DFT results

Q: What does HSE give for Mg on the Ga site adjacent to Mg on the Ga site in beta-Ga2O3 (charge 0, spin 1, on the Ga site with 4 O at a mean 1.84 Å and the Ga site with 6 O at a mean 2.00 Å, about C1 symmetry, nucleus: Ga with 4 O at 1.81 to 1.90 Å, 4.82 Å from the atom with the most spin)?
A: The quadrupole coupling eQVzz/h of ⁶⁹Ga is 29.5 MHz, the field-gradient asymmetry η is 0.63, the net spin on the atom (in its Voronoi cell) is -0.006 electrons, the net s spin on the atom (in its PAW sphere) is -0.004 electrons, the net p spin on the atom (in its PAW sphere) is -0.008 electrons and the net d spin on the atom (in its PAW sphere) is 0.004 electrons.

Q: What does HSE give for Cd on the Ga site adjacent to P on the N site in wurtzite GaN (charge 0, spin 1/2, about Cs symmetry, nucleus: Ga with 3 N at 1.92 to 1.93 Å and 1 P at 2.23 Å, 2.23 Å from the atom with the most spin)?
A: The quadrupole coupling eQVzz/h of ⁶⁹Ga is 14.0 MHz, the field-gradient asymmetry η is 0.48, the net spin on the atom (in its Voronoi cell) is 0.005 electrons, the net s spin on the atom (in its PAW sphere) is -0.003 electrons, the net p spin on the atom (in its PAW sphere) is -0.004 electrons and the net d spin on the atom (in its PAW sphere) is 0.006 electrons.